Calculated properties

Formula & Space group & Functional & Remark & Energy of mixing from HfS2Br2 and HfS2Cl2 in the P-1 structure [meV/atom] \\
\hline
Hf2S4Br3Cl & P1 & DFT (r2SCAN) & doubtful: it includes the strain energy of another functional's geometry & 2.092 \\